orthorhombic Rb2Cu2HfS4 (C222); hybrid DFT (HSE06); lowest optical phonon at the zone centre (negative if imaginary) 41.80 cm⁻¹
hexagonal MgAl2B6 (P6/mmm); DFT-PBEsol; lowest optical phonon at the zone centre (negative if imaginary) 248.4 cm⁻¹; resistivity from phonons at 300 K (in the basal plane) 3.171 μΩ cm; resistivity from phonons at 300 K (along c) 2.061 μΩ cm; electron-phonon coupling constant λ 0.237; electrons' mean free path at 300 K 50.90 nm
trigonal Y2CN2O2 (P-3m1), under biaxial strain of -1.5% in the (0001) plane; DFT (r2SCAN); lowest optical phonon at the zone centre (negative if imaginary) 118.8 cm⁻¹; mean lattice thermal conductivity at 300 K 11.46 W/(m K); lattice thermal conductivity across the c axis at 300 K 13.26 W/(m K); lattice thermal conductivity along the c axis at 300 K 7.869 W/(m K); mean lattice thermal conductivity at 300 K with a single isotope of each element 11.46 W/(m K)
orthorhombic SrAu2GaSn (Imm2); DFT (r2SCAN); lowest optical phonon at the zone centre (negative if imaginary) 38.42 cm⁻¹
CdZn2SeTe2 (P2), +1.2% uniaxial strain along [010]; DFT (LDA); lowest optical phonon at the zone centre (negative if imaginary) 18.79 cm⁻¹
wurtzite MgTe (P6_3mc), under biaxial strain of +1.5% in the (0001) plane; DFT-PBEsol; lowest optical phonon at the zone centre (negative if imaginary) 37.76 cm⁻¹; mean lattice thermal conductivity at 300 K 9.466 W/(m K); lattice thermal conductivity across the c axis at 300 K 9.035 W/(m K); lattice thermal conductivity along the c axis at 300 K 10.33 W/(m K); mean lattice thermal conductivity at 300 K with a single isotope of each element 9.751 W/(m K)
AtBr3 (Cmc21), on the lattice of AtCl3; rVV10; lowest optical phonon at the zone centre (negative if imaginary) 21.81 cm⁻¹
tetragonal RhAg4 (I4/m), +2.4% uniaxial strain parallel to [001]; PET-OMat-S (machine-learned potential); lowest optical phonon at the zone centre (negative if imaginary) 101.3 cm⁻¹
monoclinic Y3Ag4InSe8 (C2/m); MACE-MPA-0 (machine-learned potential); lowest optical phonon at the zone centre (negative if imaginary) 21.22 cm⁻¹
LiYS2 (I41/amd), -1.6% biaxial strain in the (001) plane; DFT-PBEsol; lowest optical phonon at the zone centre (negative if imaginary) 106.1 cm⁻¹; mean electronic relative permittivity 6.368; long-wavelength refractive index (mean over directions) 2.523; birefringence (extraordinary less ordinary index) -0.082
InVSe2 (P-6m2), +0.75% shear strain between [0001] and [1-100]; DFT (r2SCAN); lowest optical phonon at the zone centre (negative if imaginary) 22.79 cm⁻¹
orthorhombic SnGeSi2O8 (Immm); DFT-PBEsol; lowest optical phonon at the zone centre (negative if imaginary) 131.8 cm⁻¹; mean electronic relative permittivity 4.045; mean lattice thermal conductivity at 300 K 22.27 W/(m K); mean lattice thermal conductivity at 300 K with a single isotope of each element 23.07 W/(m K); long-wavelength refractive index (mean over directions) 2.011